1. BeZnO2 (space group Pna21, no. 33): DFT-r2SCAN computed direct gap Eg^dir 3.54 eV
2. In2Rb2As2O (space group C2/m, no. 12): r2SCAN+rVV10 computed direct gap Eg^dir 1.28 eV
3. KVTeO6 (space group P-31c): DFT-HSE06 computed direct gap Eg^dir 3.21 eV, computed Eg^SOC 3.03 eV
4. Ga2Mg2BaN4 (space group Cm, no. 8): DFT-HSE06 computed direct gap Eg^dir 3.19 eV, computed Eg^SOC 3.16 eV, density 5.29 g cm⁻³, energy relative to the most stable decomposition products -20 meV/atom